Calculations on Au adatom (single atom) on defect-free freestanding graphene (where the adatom comes to rest) with r2SCAN+rVV10 yield a net Bader charge of Au of -0.07 e, a μ_Au (Hirshfeld) of 0.78 μB, a N↑ − N↓ of 1 μB and a shortest gold–carbon distance of 2.36 Å.

Calculations on Au (single atom) / free-standing 1L h-BN with tetravacancy (1 B + 3 adjacent atoms missing) (where the adatom comes to rest) with r2SCAN+rVV10 yield a net Bader charge of Au of -0.58 e, a μ_Au (Hirshfeld) of 0.57 μB, a N↑ − N↓ of 1 μB and a shortest gold–boron distance of 2.10 Å.